DFT results

Within r²SCAN, Nb diffusion in bulk fcc Rh (remark: this method missed its lab check) is found to have a Nb_Rh–V_Rh pair migration barrier of 1.98 eV.